{"formula": "hydroxylated α-cristobalite SiO₂(101) (single silanols, 4.9 OH/nm²)", "case": "O atom (in C2CoNO3; bonded to C; one of 2 alike) of the adsorbed product of the step Co(CO)3(NO) → Co(CO)2(NO)* + CO, coverage 0.61 per nm²", "xc": "r2SCAN ΔSCF on r2SCAN+rVV10 geometries", "remark": "its lab check passed, but had no case like this; the product may have lower forms", "O 1s core ionization energy (relative to the vacuum level of the surface with no adsorbate, calibrated using one experimental peak) [eV]": 539.09, "XPS chemical shift of O 1s from the substrate component [eV]": 1.11, "initial-state component of the O 1s binding energy shift with respect to the substrate line [eV]": 1.50, "O 1s XPS shift due to final-state effects, measured from the substrate's own peak [eV]": -0.39}